DFT results

crystal; system; method; remark; zero-point correction to the activation barrier (from the adsorbed state) [eV]; zero-point correction to the transition-state energy (relative to the separated reactants) [eV]; zero-point correction to the adsorption energy before reaction [eV]; zero-point correction to the reaction energy (from the separated reactants to the separated products) [eV]
amorphous SiO2 with 4.1 OH per nm²; "reaction O-SiH(NMe2)2* + H2O → O-SiH(NMe2)(OH)* + HNMe2 (co-reactant's ligand exchange; following O-H* + SiH(NMe2)3 → O-SiH(NMe2)2* + HNMe2; the grafted Si is bonded to one O of the surface), 1.45 nm² cell"; r²SCAN+rVV10; one patch of a glass that a learned potential made; -0.09; 0.01; 0.10; 0.10